Simulation summary

We ran RPBE + transition-state theory with a kT/h prefactor on an O vacancy near the nitrided SiO2/4H-SiC interface (polar faces) (0.4 Å into the amorphous SiO2 from interface 1, the Si face, (0001), of 4H-SiC against nitrided SiO2, total charge 0, reaction: Si-Si + H2 → Si-H + H-Si) (remark: one path at one site in one model; may include a change elsewhere in the stack; not checked against measurements) and found that its lg(k_f/s⁻¹), ZPE-corrected, at 125 °C is -13.3, its lg(k_f/s⁻¹), ZPE-corrected, at 400 °C is -2.3, its zero-point-corrected log10 of the reverse reaction rate in s⁻¹ at 125 °C is -10.3 and its zero-point-corrected log10 of the reverse reaction rate in s⁻¹ at 400 °C is -0.6.